Calculated properties

Within HSE06 on r2SCAN geometries, an In atom (bonded to 6 O; to 5 O without the defect; 3.60 Å from the defect) at interstitial H (charge -1; as a hydroxyl; nearest metals Zn at 2.5 Å, Zn at 2.6 Å, Ga at 2.7 Å, Zn at 2.8 Å and Ga at 3.2 Å) in non-crystalline InGaZnO₄ formed by cooling at 3 kelvin per picosecond (remark: such values missed their lab check, which had only other elements; a learned potential made the glass; metals trap two of the electrons, and in HSE06 such forms are almost never as stable as charge +1; includes a lasting rearrangement of the glass) is found to have a quadrupole coupling C_Q of ¹¹⁵In of -155 MHz.